DFT results

trigonal Ca₂PF [#164]
functional: PET-MAD-S 1.6 (machine-learned potential)
formation energy from the elements: -2.07 eV per atom